crystal & space group & theory & minimum direct energy gap less the fundamental gap with the dielectric-dependent hybrid DD-r²SCANH [eV] \\
\hline
chalcopyrite LiGaTe2 & I-42d & DD-r2SCANH with spin-orbit coupling & 0.13 \\
ordered InAs$_{0.25}$P$_{0.75}$ & P-43m & DD-r2SCANH with spin-orbit coupling & 0.00 \\
Mg2SnSiP4 & I-4 & DD-r2SCANH with spin-orbit coupling & 0.00 \\
K$_{2}$Cu$_{2}$ThS$_{4}$ & C2/m & DD-r2SCANH with spin-orbit coupling & 0.00 \\
K2CO3 & P63/mmc & DD-r2SCANH & 0.00 \\
YScSe$_{3}$ & Cmcm & DD-r2SCANH with spin-orbit coupling & 0.55 \\
ordered Cd$_{0.75}$Zn$_{0.25}$S & I-42m & DD-r2SCANH with spin-orbit coupling & 0.00 \\
Ba$_{6}$SnNb$_{4}$O$_{18}$ & R-3m & DD-r2SCANH with spin-orbit coupling & 0.00 \\
ordered Hg$_{0.25}$Cd$_{0.75}$Se & P-43m & DD-r2SCANH with spin-orbit coupling & 0.00 \\
Mg2AsN3 & Cmc21 & DD-r2SCANH with spin-orbit coupling & 0.12 \\
CuMg$_{2}$InS$_{4}$ & I-42m & DD-r2SCANH with spin-orbit coupling & 0.00 \\
RbBiSiS$_{4}$ & P2$_{1}$/c & DD-r2SCANH with spin-orbit coupling & 0.15 \\